Simulation summary

Calculations on an O atom (bonded to C and Ti) of intact adsorbed Ti(OiPr)4 on clean Ir(111) (θ = 0.63 nm⁻²) with r2SCAN ΔSCF on r2SCAN+rVV10 geometries (remark: not checked against measurements; a charge-transfer final state, so the main line may lie higher) yield a core-level O 1s binding-energy shift (relative to O bonded to C and Ti in gaseous Ti(OiPr)4, after adding the adsorbate-free surface's work function) of 0.60 eV and a final-state (screening) part of the O 1s shift (relative to O bonded to C and Ti in gaseous Ti(OiPr)4, after adding the adsorbate-free surface's work function) of -1.94 eV.

With r2SCAN on HSE06 geometries, we obtain for a defect pair of a lanthanum dopant on a hafnium site and a tantalum dopant on a hafnium site (LaHf–TaHf) in baddeleyite-type hafnia (charge -1, spin 1/2, about C1 symmetry, nucleus: Hf with 7 O at 2.06 to 2.26 Å, 3.41 Å from the atom with the most spin) (remark: hardly checked against measurements for such a metal; the isotropic part lacks core polarization) an isotropic component of the ¹⁷⁷Hf hyperfine tensor of 7.42 MHz and a ¹⁷⁷Hf dipolar HFC A_dip (A∥ = A_iso + 2A_dip) of 0.39 MHz.

With LAK on r2SCAN geometries, we obtain for an O atom (bonded to 3 Ga; 2.09 Å from the defect) at an O vacancy (charge +2; the missing O was bonded to 3 Ga; nearest metals Ga at 1.4 Å, Ga at 2.0 Å, Ga at 2.3 Å, Ga at 2.7 Å and Ga at 3.3 Å) in amorphous Ga₂O₃ (remark: such values missed their lab check; a learned potential made the glass) a C_Q(¹⁷O) of 5.46 MHz.

Calculations on an Al atom (bonded to O and 2 C, and to N of the surface) of intact adsorbed AlMe2(OiPr) on GaN(10-10) (clean surface) (θ = 1.01 nm⁻²) with r2SCAN on r2SCAN+rVV10 geometries (remark: at best metastable, as a reacted form is lower) yield a ground-state partial charge on Al from Bader analysis of 2.35 e, a Bader charge of Al with the core hole (hole charge included) of 2.52 e and a Bader electrons gained by the adsorbate upon core-hole creation (overestimates the charge transfer) of 0.24.

Calculations on the reaction HCl* → Cl* + H* on Al/Rh-terminated RhAl(110) precovered with 7.9 P per nm² (slab area 1.01 × 10⁻¹⁴ cm² per cell) with optB88-vdW//rev-vdW-DF2 (remark: the same calculation in rev-vdW-DF2 missed its lab check on clean surfaces' barriers; the layer has a lower arrangement that the search missed; the surface itself rearranges; the search may have missed a lower arrangement of the layer; the clean surface's value is doubtful) yield a transition-state destabilisation relative to the clean surface, both energies referenced to the gas (positive = less stable) of -0.24 eV.

Calculations on an O atom (of a hydroxyl; neighbours Ga at 2.04 Å (which has 5 O), Zn at 2.16 Å (5 O), In at 2.18 Å (6 O); H at 1.001 Å; 1.0 Å from the defect) at interstitial H (charge +1; as a hydroxyl; nearest metals Zn at 2.3 Å, Ga at 2.4 Å, Zn at 2.4 Å, In at 2.6 Å and Zn at 2.7 Å) in a-InGaZnO₄ (cooling rate 3 K/ps) with LAK with a full core hole on r2SCAN geometries (remark: such values missed their lab check; a learned potential made the glass) yield an oxygen K-edge absorption threshold shift ΔE relative to the same atom in the absence of the defect of 1.77 eV and an O K-edge absorption centroid shift relative to the same atom without the defect of 1.16 eV.

With DFT (r2SCAN), we obtain for a Zn atom (bonded to 4 O; 2.70 Å from the defect) at an O vacancy holding two H (charge 0; as two H on metals; the missing O was bonded to 3 In and 1 Zn; nearest metals In at 2.0 Å, In at 2.1 Å, Zn at 2.5 Å, In at 2.6 Å and Zn at 3.2 Å) in amorphous In-Ga-Zn oxide (In:Ga:Zn = 2:1:3) (remark: not checked against measurements; a learned potential made the glass; with the core hole its sign may differ) a Zn 1s BE shift (initial state only) vs. mean Zn BE of the defect-free film of 0.26 eV and a Zn 1s BE shift (initial state only, same atom, defective minus pristine) of 0.00 eV.

Calculations on gaseous BH(tBu)2 (name: bis(tert-butyl)borane) with G0W0@ωB97X-D3(BJ)//ωB97X-D3(BJ) yield a binding energy of occupied level 1, counted from the highest, with levels of like energy grouped of 9.9 eV, a binding energy of occupied level 2, counted from the highest, with levels of like energy grouped of 10.6 eV, a binding energy of occupied level 3, counted from the highest, with levels of like energy grouped of 11.6 eV, a binding energy of occupied level 4, counted from the highest, with levels of like energy grouped of 11.9 eV, a binding energy of occupied level 5, counted from the highest, with levels of like energy grouped of 13.1 eV and a binding energy of occupied level 6, counted from the highest, with levels of like energy grouped of 13.4 eV.